DFT results

1. GaN with SiO2 films on its polar faces, O atom (bonded to 3 Ga at 1.91 to 1.95 Å; 0.3 Å from the defect's centre; 1.4 Å into the GaN from the interface at the Ga face (0001) of GaN) at an N vacancy (charge -1; 1.3 Å into the GaN from the interface at the Ga face (0001) of GaN) in a stack: r2SCAN ΔSCF on HSE06 geometries (remark: atoms' shifts narrowly missed their lab check; one small model of the interface; atoms move off their sites) EB(O 1s, with defect) − EB(O 1s, same atom without defect) 0.40 eV
2. bilayer of a-HfO2 on top of a-InGaZn4O7, O atom (bonded to 1 Si at 1.70 Å, 1 Ga at 1.99 Å and 1 In at 2.14 Å; bonded to the added Si; 3.3 Å into the amorphous InGaZn4O7 from the interface) at Si on Zn's site with added H (charge +3; 3.7 Å into the amorphous InGaZn4O7 from the interface) in a stack: PBEsol ΔSCF on HSE06 geometries (remark: atoms' shifts narrowly missed their lab check; one small model of the interface; includes a wider rearrangement of the stack) O 1s core-level shift with respect to the mean binding energy in the interior of a-InGaZn4O7 without the defect 1.85 eV, initial-state O 1s CLS vs. the mean line of the defect-free a-InGaZn4O7 interior 1.36 eV, final-state contribution to the O 1s core-level shift relative to the mean line inside defect-free amorphous InGaZn4O7 0.49 eV
3. hydroxylated (0001) slab of hexagonal La2O3 (OH coverage: 10.0 nm⁻²), surface O atom (bonded to O and 3 La; 2.7 Å below the adsorbate-free surface's top heavy atom) beside reacted XeF2 (split into Xe (with no bond to the surface) and 2 × F (on La)), surface coverage 0.83 nm⁻²: r2SCAN ΔSCF on r2SCAN+rVV10 geometries (remark: its lab check passed, but had no case like this; one of several forms of this termination; the surface is metastable, as it has a lower form; the substrate's O line converged slowly; other products may be lower; a little less sure, as it converged slowly) O 1s core-level shift with respect to the substrate line 2.91 eV, core-hole screening contribution to the O 1s BE shift relative to the substrate signal 0.45 eV
4. pristine aluminum (111) substrate, O atom (in C5H7CuO2; bonded to C, and to Al of the surface) of the adsorbed product of the step Cu(acac)2 → Cu(acac)* + acac*, surface coverage 0.91 nm⁻²: PBEsol ΔSCF on r2SCAN+rVV10 geometries (remark: not checked against measurements; the product may have lower forms) EB(O 1s) + Φ(adsorbate-free surface) − EB(O 1s of O bonded to 2 H in gas-phase H2O) -3.74 eV